When La2RhSi2 in C2/m is calculated with r²SCAN, the states at the Fermi level per eV per atom of its element (La 5d) is 0.84, the states at the Fermi level per eV per atom of its element (La 4f) is 0.096, the states at the Fermi level per eV per atom of its element (Rh 4d) is 0.61 and the states at the Fermi level per eV per atom of its element (Si 3p) is 0.55.